compound, symmetry, case, functional, "shortest Ge-Ge distance (among the unstrained crystal's neighbours, at the highest stress) [Å]", "longest Ge-Ge distance (among the unstrained crystal's neighbours, at the highest stress) [Å]", "shortest Ge-Si distance (among the unstrained crystal's neighbours, at the highest stress) [Å]", "longest Ge-Si distance (among the unstrained crystal's neighbours, at the highest stress) [Å]"
germanium, Fd3̄m, "ordered alloy with silicon at a site fraction x = 1/16 on the germanium sublattice, neutral Ge15Si cell of symmetry R3m, in tension along [111], other stresses relaxed", r²SCAN, 2.49, 2.88, 2.45, 2.81